Calculated properties

At the RPBE level, the GeSi$_3$(010) surface [P2$_1$/m, no. 11] (film thickness: 7.8 Å, termination: H) (remark: doubtful: it includes the strain energy of another functional's geometry) shows a surface energy referenced to the bulk and molecular H$_2$ of 0.179 J/m².
At the PET-OMat-S (machine-learned potential) level, the Si$_3$Ge$_2$Sn(11$\bar{2}$0) surface [P3m1, no. 156] (film thickness: 6.0 Å, termination: H) shows a surface energy referenced to the bulk and molecular H$_2$ of 0.128 J/m².
According to DFT (PBE), the (10$\bar{1}$1) face of lonsdaleite (carbon) [P6$_3$/mmc, no. 194] (film thickness: 12.5 Å, termination: H) has a surface energy referenced to the bulk and molecular H$_2$ of -0.952 J/m².
According to SevenNet-0 (machine-learned potential), the (111) face of Si (silicon) (film thickness: 9.4 Å, termination: H) has a surface energy referenced to the bulk and molecular H$_2$ of -0.035 J/m².
According to DFT-LDA, the (010) surface of SiGe [Pmm2] (13.9 Å film, hydrogen-capped) has a surface energy referenced to the bulk and molecular H$_2$ of 0.068 J/m².
At the SevenNet-0 (machine-learned potential) level, the SnSi$_2$Ge$_3$(010) surface [Imm2, no. 44] (film thickness: 18.0 Å, termination: H) shows a surface energy referenced to the bulk and molecular H$_2$ of 0.063 J/m².
According to DFT (PBE), the Ge$_3$Si(10$\bar{1}$0) surface [P6$_3$mc, no. 186] (film thickness: 13.7 Å, termination: H) (remark: doubtful: it includes the strain energy of another functional's geometry) has a surface energy referenced to the bulk and molecular H$_2$ of 0.277 J/m².
According to PET-OMat-S (machine-learned potential), the SnGeSi(100) surface [Imm2, no. 44] (film thickness: 8.3 Å, termination: H) has a surface energy referenced to the bulk and molecular H$_2$ of 0.188 J/m².
At the DFT (PBE) level, the (001) surface of diamond-cubic Ge [Fd-3m] (11.5 Å film, hydrogen-capped) shows a surface energy referenced to the bulk and molecular H$_2$ of 0.609 J/m².
According to DFT (PBEsol), the SiSn(010) surface [Amm2, no. 38] (film thickness: 12.7 Å, termination: H) has a surface energy referenced to the bulk and molecular H$_2$ of 0.361 J/m².
At the DFT-LDA level, the SnGe$_3$(11$\bar{2}$0) surface [P3m1, no. 156] (film thickness: 4.2 Å, termination: H) shows a surface energy referenced to the bulk and molecular H$_2$ of 0.185 J/m².
At the WC level, the zincblende tin carbide(110) surface (film thickness: 7.2 Å, termination: H) (remark: doubtful: it includes the strain energy of another functional's geometry) shows a surface energy referenced to the bulk and molecular H$_2$ of -0.283 J/m².
At the DFT (PBEsol) level, the GeSi$_5$(100) surface [I$\bar{4}$m2, no. 119] (film thickness: 5.8 Å, termination: H) shows a surface energy referenced to the bulk and molecular H$_2$ of 0.202 J/m².
According to optB88-vdW, the (110) surface of 3C-SiC [F-43m] (9.3 Å film, hydrogen-capped) (remark: doubtful: it includes the strain energy of another functional's geometry) has a surface energy referenced to the bulk and molecular H$_2$ of 0.033 J/m².
At the DFT (PBEsol) level, the Sn$_3$Ge$_2$Si(11$\bar{2}$0) surface [P3m1, no. 156] (film thickness: 8.6 Å, termination: H) shows a surface energy referenced to the bulk and molecular H$_2$ of 0.233 J/m².
At the DFT (PBE) level, the (010) surface of Sn2SiGe3 [Cm] (6.4 Å film, hydrogen-capped) shows a surface energy referenced to the bulk and molecular H$_2$ of 0.341 J/m².
At the DFT-LDA level, the SnSiGe$_2$(11$\bar{2}$0) surface [P3m1, no. 156] (film thickness: 6.1 Å, termination: H) shows a surface energy referenced to the bulk and molecular H$_2$ of 0.250 J/m².
At the optB86b-vdW level, the (100) surface of GeSi2 [C2/m] (11.8 Å film, hydrogen-capped) (remark: doubtful: it includes the strain energy of another functional's geometry) shows a surface energy referenced to the bulk and molecular H$_2$ of 0.425 J/m².
At the MACE-MPA-0 (machine-learned potential) level, the (110) surface of Ge7Si [C2/m] (13.0 Å film, hydrogen-capped) shows a surface energy referenced to the bulk and molecular H$_2$ of 0.267 J/m².
At the PET-OMat-S (machine-learned potential) level, the SnGe$_2$(11$\bar{2}$0) surface [P$\bar{3}$m1, no. 164] (film thickness: 4.3 Å, termination: H) shows a surface energy referenced to the bulk and molecular H$_2$ of 0.268 J/m².
At the BLYP level, the SnGe(11$\bar{2}$0) surface [R$\bar{3}$m, no. 166] (film thickness: 8.8 Å, termination: H) (remark: doubtful: it includes the strain energy of another functional's geometry) shows a surface energy referenced to the bulk and molecular H$_2$ of 0.269 J/m².
According to DFT (r2SCAN), the (100) surface of SiGeC2 [P-4m2] (4.7 Å film, hydrogen-capped) has a surface energy referenced to the bulk and molecular H$_2$ of -0.192 J/m².
According to DFT (PBEsol), the lonsdaleite-type tin(10$\bar{1}$0) surface (film thickness: 8.0 Å, termination: H) has a surface energy referenced to the bulk and molecular H$_2$ of 0.410 J/m².
According to PET-OMAD-S (machine-learned potential), the Sn$_3$GeSi$_2$(010) surface [Imm2, no. 44] (film thickness: 8.6 Å, termination: H) has a surface energy referenced to the bulk and molecular H$_2$ of 0.343 J/m².